DFT results

According to r2SCAN+rVV10, AuBr2 (C2/m) has a net magnetic moment μ of 0.00 μ_B/atom. At the r2SCAN level, the (310) surface of Cu4AuAl (C2/m) shows a surface energy per unit area of 1.32 J/m2. According to r2SCAN+rVV10, Cu2ZnGeTeS3 (P1) has a net magnetic moment μ of 0.00 μ_B/atom. According to PBEsol, from the optical spectrum, Bi3AsSe2 (C2/c) (wavelength: 555, thickness: 200) has a plasma frequency ωp of the free electrons of 6.42 eV.